Computed values

r2SCAN+D4 run on Cs2Ga2As2O in C2/m, (1 1 0)-oriented surface, 3.8 Å thick layer finished: surface energy γ = 0.3 J/m2